Sr2MgBiSb in Cmc21; r²SCAN and r²SCAN+rVV10 (remark: signs depend on the cell's orientation); ions' part of the Pockels coefficient (r23) 1.43 pm/V; ions' part of the Pockels coefficient (r42) 0.45 pm/V; ions' part of the Pockels coefficient (r33) 0.24 pm/V; ions' part of the Pockels coefficient (r13) 1.03 pm/V; ions' part of the Pockels coefficient (r51) -0.09 pm/V
ZnBeTe₂ in Cm, No. 8; r²SCAN and r²SCAN+rVV10 (remark: signs depend on the cell's orientation); ions' part of the Pockels coefficient (r11) 0.16 pm/V; ions' part of the Pockels coefficient (r42) -0.09 pm/V; ions' part of the Pockels coefficient (r23) -0.34 pm/V; ions' part of the Pockels coefficient (r31) -0.08 pm/V; ions' part of the Pockels coefficient (r53) -0.19 pm/V; ions' part of the Pockels coefficient (r33) 0.05 pm/V
rubidium bromate in R3m, No. 160; r2SCAN (remark: signs depend on the cell's orientation); ions' part of the Pockels coefficient (r33) -1.33 pm/V; ions' part of the Pockels coefficient (r51) 0.01 pm/V; ions' part of the Pockels coefficient (r13) 0.20 pm/V; ions' part of the Pockels coefficient (r22) -0.03 pm/V
ScWN₃ in R3c, No. 161; r2SCAN (remark: signs depend on the cell's orientation); ions' part of the Pockels coefficient (r33) 9.05 pm/V; ions' part of the Pockels coefficient (r51) 9.27 pm/V; ions' part of the Pockels coefficient (r13) 3.22 pm/V; ions' part of the Pockels coefficient (r22) 0.89 pm/V
NaGaSiO₄ in P6₃, No. 173; r2SCAN (remark: signs depend on the cell's orientation); ions' part of the Pockels coefficient (r33) -0.62 pm/V; ions' part of the Pockels coefficient (r13) 0.20 pm/V; ions' part of the Pockels coefficient (r41) -0.11 pm/V; ions' part of the Pockels coefficient (r51) 0.09 pm/V
ZrTiS6 in Pm; r²SCAN and r²SCAN+rVV10 (remark: signs depend on the cell's orientation); ions' part of the Pockels coefficient (r42) -1.43 pm/V; ions' part of the Pockels coefficient (r33) 0.49 pm/V; ions' part of the Pockels coefficient (r51) -0.32 pm/V; ions' part of the Pockels coefficient (r13) -0.13 pm/V; ions' part of the Pockels coefficient (r23) 0.06 pm/V; ions' part of the Pockels coefficient (r62) -0.41 pm/V
NH₄BAsO₄F in Cc, No. 9; r²SCAN and r²SCAN+rVV10 (remark: signs depend on the cell's orientation); ions' part of the Pockels coefficient (r31) -1.40 pm/V; ions' part of the Pockels coefficient (r42) -0.90 pm/V; ions' part of the Pockels coefficient (r33) 1.50 pm/V; ions' part of the Pockels coefficient (r53) -0.79 pm/V; ions' part of the Pockels coefficient (r21) 0.39 pm/V; ions' part of the Pockels coefficient (r62) 0.25 pm/V
Zn4B6O12Se in I-43m; r2SCAN (remark: signs depend on the cell's orientation); ions' part of the Pockels coefficient (r41) 0.70 pm/V